First-principles data

Within r²SCAN+rVV10, the etch step *Sr + *OH + HF(g) → *Sr-F + H2O(g) (HF turning OH into H2O, with its F going to Sr) on hydroxylated tetragonal SrTiO3(001), SrO-ended, with 3.3 OH that bridge two Sr and 3.3 lattice OH per nm² (surface unit cell of 1.21 nm²) (remark: the surface is metastable, as it has a lower form) is found to have a bond distance of the new Sr–F bond in the final state of 2.32 Å.